DFT results

[r2SCAN meta-GGA] Tl4HgZn5Te8 (C2): net moment = 0.00 μB per atom